Simulation summary

4H-SiC [P63mc], interstitial Fe, 4H polytype, charge +1, spin 3/2, about C3v symmetry / r2SCAN on HSE06 geometries / summed spin population Σρ(C): 0.35 electrons / summed spin population Σρ(Fe): 2.48 electrons / summed spin population Σρ(Si): 0.17 electrons
low quartz (silica), (V<sub>Si</sub>–C<sub>Si</sub>) defect complex, charge state -3, total spin 1/2, approximate point group C1 / HSE06 (remark: HSE06, which gave the structure, may spread the hole too far) / summed spin population Σρ(C): 0.00 electrons / summed spin population Σρ(O): 0.98 electrons / summed spin population Σρ(Si): 0.02 electrons
beta-silicon nitride, (H<sub>i</sub>–C<sub>Si</sub>) defect complex, charge state 0, total spin 1/2, point group approx. Cs / DD-PBE0 on HSE06 geometries (remark: this charge is never the stable one) / summed spin population Σρ(C): 0.62 electrons / summed spin population Σρ(H): 0.02 electrons / summed spin population Σρ(N): 0.27 electrons / summed spin population Σρ(Si): 0.10 electrons
diamond cubic silicon, (Pt<sub>Si</sub>–C<sub>Si</sub>) defect complex, charge state -1, total spin 1/2, point group approx. Cs / r2SCAN on HSE06 geometries / summed spin population Σρ(C): 0.02 electrons / summed spin population Σρ(Pt): 0.22 electrons / summed spin population Σρ(Si): 0.76 electrons
monoclinic HfO2 [P21/c], C on O's site, charge +3, spin 1/2, on the O site with 3 Hf at a mean 2.08 Å, about C1 symmetry / r2SCAN on HSE06 geometries / summed spin population Σρ(C): 0.54 electrons / summed spin population Σρ(Hf): 0.17 electrons / summed spin population Σρ(O): 0.29 electrons